First-principles data

Within DFT-HSE06, a C atom (bonded to 3 Si at 1.79 to 1.83 Å; 0.0 Å from the defect's centre; 0.9 Å into the 4H-SiC from the interface at the C face (000-1) of 4H-SiC) at a C dangling bond (backed by three Si) (charge -1; 0.9 Å into the 4H-SiC from the interface at the C face (000-1) of 4H-SiC) in a stack of nitrided SiO2 on the polar faces of 4H-SiC (remark: one small model of the interface) is found to have a C IAO charge (ground state) of -1.19 e.